H2Mg2O3 in P-3m1 (-2% uniaxial strain along [11-20]) was studied in DD-r2SCANH, where its calculated lowest direct bandgap equals 8.130 eV.
ClF2Na in P6_3/mmc was studied in evGW0@PBEsol, where its calculated lowest direct bandgap equals 7.203 eV.
InS6Y3 in R3 was studied in HSE06 hybrid DFT, where its calculated lowest direct bandgap equals 3.078 eV.
AsSScSe3 in P1 was studied in TM, where its calculated lowest direct bandgap equals 0.732 eV.
Within B1WC, CuAu-ordered GaAlAs2 in P-4m2 is found to have a calculated lowest direct bandgap of 1.909 eV.
AgCuMgSe2 in P2/c was studied in HSE06 hybrid DFT, where its calculated lowest direct bandgap equals 2.546 eV and its direction-averaged hole mass m_h (harmonic mean) equals 0.573 m₀.
Within r2SCAN meta-GGA, CdMgTe4Zn2 in Amm2 is found to have a calculated lowest direct bandgap of 1.718 eV.
monoclinic gallia (+2% uniaxial strain along [010]) was studied in DFT-LDA, where its calculated lowest direct bandgap equals 2.209 eV. Experimentally, unstrained Ga2O3 (β, C2/m) has a smallest direct gap of 4.9 eV (ARPES).
Within r2SCAN-L, Hg2PbSeTe3Zn in Pmm2 (on the lattice of ZnCdHg2SeTe3) is found to have a calculated lowest direct bandgap of 0.896 eV.
Within DD-RSH-CAM, Cs6SSeTe2 in P3 is found to have a calculated lowest direct bandgap of 3.932 eV.
As5Ga4In2P in Pmm2 (-3.6% uniaxial strain along [001], other dimensions held) was studied in GW (G0W0@r2SCAN), where its calculated lowest direct bandgap equals 1.332 eV.
S5Se3Sn3Ti in R3m was studied in HSE12s, where its calculated lowest direct bandgap equals 1.051 eV.